Crystal; Symmetry; System; Functional; Result
HfZrS2Se2; C2/m; 2D slab, 2-layer slab; PBE+D3(BJ); "mean distance to the nearest neighbour 2.593 Å; height between the outermost atoms 9.252 Å; mean spacing of the layers 5.974 Å"
Ti9Se2; Pbam; (010) surface, 15.3 Å film; PBEsol; "mean distance to the nearest neighbour 2.628 Å; distance between the film's outermost nuclei 13.82 Å; shortest distance between two atoms 2.565 Å"
PtGe2; Pnnm; (100) facet, t_film = 8.7 Å; PBE; "mean distance to the nearest neighbour 2.485 Å; distance between the film's outermost nuclei 7.980 Å; shortest distance between two atoms 2.460 Å"
Ti3CN2; Immm; (001) facet, t_film = 13.5 Å; PBEsol; "mean distance to the nearest neighbour 2.069 Å; distance between the film's outermost nuclei 11.87 Å; shortest distance between two atoms 2.005 Å"
Ti5CN4; Immm; (010) facet, t_film = 4.3 Å; PBE; "mean distance to the nearest neighbour 2.060 Å; distance between the film's outermost nuclei 2.324 Å; shortest distance between two atoms 2.038 Å"
Sc2AlN3; P-3m1; (10-10) surface, 10.8 Å film; PBE; "mean distance to the nearest neighbour 2.035 Å; distance between the film's outermost nuclei 9.468 Å; shortest distance between two atoms 1.891 Å"
GeAs; I4mm; (100) surface, 5.6 Å film; PBE; "mean distance to the nearest neighbour 2.497 Å; distance between the film's outermost nuclei 3.510 Å; shortest distance between two atoms 2.474 Å"
L12 Ni3Fe; -; (111) facet, t_film = 8.1 Å; PBEsol; "mean distance to the nearest neighbour 2.414 Å; distance between the film's outermost nuclei 5.972 Å; shortest distance between two atoms 2.391 Å"
ScVC2; R-3m; (11-20) facet, t_film = 9.2 Å; PBE; "mean distance to the nearest neighbour 2.017 Å; distance between the film's outermost nuclei 7.854 Å; shortest distance between two atoms 1.897 Å"
AuSbTe2; R3m; (11-20) facet, t_film = 8.3 Å; PBEsol; "mean distance to the nearest neighbour 2.731 Å; distance between the film's outermost nuclei 7.848 Å; shortest distance between two atoms 2.583 Å"
HfC; -; (110) film, about 14 Å thick, with Nb for the outermost Hf; LDA; "mean distance to the nearest neighbour 2.229 Å; height between the outermost atoms 12.84 Å; distance from a replaced site to the nearest atom of the rest of the film 2.103 Å"
TiPt; -; slab cut parallel to the (100) plane, approximately 9 Å thick, with Au on the outermost Pt sites; PBE; "mean distance to the nearest neighbour 2.739 Å; height between the outermost atoms 7.627 Å; distance from a replaced site to the nearest atom of the rest of the film 2.843 Å"
NaCl-type RbBr; -; (001) facet, t_film = 17.0 Å; PBEsol; "mean distance to the nearest neighbour 3.405 Å; distance between the film's outermost nuclei 13.70 Å; shortest distance between two atoms 3.385 Å"
NaLiAl2Se4; C222_1; (010) facet, t_film = 9.6 Å; PBEsol; "mean distance to the nearest neighbour 2.474 Å; distance between the film's outermost nuclei 9.343 Å; shortest distance between two atoms 2.369 Å"
2H epsilon-GaSe; -; 2D slab, 2-layer slab; PBE+D3(BJ); "mean distance to the nearest neighbour 2.468 Å; height between the outermost atoms 12.79 Å; mean spacing of the layers 7.960 Å"
GeSi4C; Cm; (010) facet, t_film = 3.6 Å; PBE; "mean distance to the nearest neighbour 1.989 Å; distance between the film's outermost nuclei 2.805 Å; shortest distance between two atoms 1.788 Å"